First-principles data

Zn2CdHgS3Se [Amm2] by DFT (PBEsol) => lowest q = 0 optical phonon frequency ν_opt (minus sign if imaginary) 29.85 cm⁻¹
CsMg2Cd2Bi3 [P4mm] by DFT (PBEsol) => V/N 32.6 Å³/atom
PbGeCl2I2 [P-1], on the lattice of SnPbCl2I2 by hybrid DFT (HSE06) => computed band-gap energy 3.20 eV
YAl [Cmcm] by DFT (PBEsol) (remark: without LO-TO splitting) => highest optical phonon frequency at Γ 319 cm⁻¹
double perovskite Sr2AlNbO6, +4.5% uniaxial strain along [111] by DFT (PBEsol) (remark: doubtful: two programs disagree under PBEsol) => lowest q = 0 optical phonon frequency ν_opt (minus sign if imaginary) -55.38 cm⁻¹
Cd6S3SeTe2 [C2/m] by PET-OMat-S (machine-learned potential) => heat of formation -0.40 eV/atom
LaScGa2 [Cmmm] by WC => DOS near EF (about ±0.4 eV) 0.667 states/eV per atom
SrPb2Bi [P4/mmm] by sX-LDA => computed band-gap energy 0.00 eV